At the r²SCAN+rVV10 level, bis(acetylacetonato)dioxomolybdenum adsorbed on clean (110) surface of molybdenum (1.54 nm² cell) (remark: the adsorbed molecule has a nearly broken bond) shows a supercell dipole moment change due to adsorption, positive when the positive end points to the vacuum of 0.99 e Å, an adsorption-induced work function change of -1.20 eV, a zero-point correction to the adsorption energy, ΔE_ZPE of -0.06 eV and a harmonic-limit adsorption entropy at 250 °C, 1 bar of -280 J/(mol K).

According to r²SCAN+rVV10, (dimethylamino)trimethylsilane adsorbed on Cu(100), with half a layer of Cl in fourfold hollows (c(2×2)) (1.01 nm² cell) has a supercell dipole moment change due to adsorption, positive when the positive end points to the vacuum of 0.30 e Å, an adsorption-induced work function change of -0.53 eV, a zero-point correction to the adsorption energy, ΔE_ZPE of 0.01 eV and a harmonic-limit adsorption entropy at 250 °C, 1 bar of -168 J/(mol K).